Simulation summary

## Sr2IrPt3In4 (space group P-4m2), on the lattice of Sr2IrPt3Al4
DFT-HSE06 results
calculated Eg: 0.00 eV